Calculated properties

Si dangling bond (backed by two O and one Si) with added OH near the interface of SiO2 on Si(111), depth in a-SiO2 = 1.4 Å, relative to interface 1 by HSE06 (remark: one site in one model; the site was built around H, so may be tight; a lower structure may be missing; not checked against measurements) → energy of the passivation reaction with O2 and H2 molecules as atom reservoirs, Fermi level at the mid-gap of Si, exothermic < 0 -5.21 eV, defect passivation energy with H2O as the reactant and 1/2 H2 as the byproduct (Fermi energy at the center of the silicon bandgap, negative if exothermic) -2.60 eV